First-principles data

detailed balance with unit sticking on optB88-vdW//rev-vdW-DF2 predicts that C2H4* on Mo(321) (remark: the same calculation in rev-vdW-DF2 missed its lab check on binding energies) has a log10 k_des (s⁻¹) at 200 °C of -0.3, a log10 k_des (s⁻¹) at 300 °C of 2.8 and a log10 k_des (s⁻¹) at 400 °C of 4.9.
detailed balance with unit sticking on r²SCAN+rVV10//rev-vdW-DF2 gives AlF3* on Ru(0001) (remark: the same calculation in rev-vdW-DF2 missed its lab check on binding energies) a log10 k_des (s⁻¹) at 200 °C of -4.0, a log10 k_des (s⁻¹) at 300 °C of -0.5 and a log10 k_des (s⁻¹) at 400 °C of 2.0.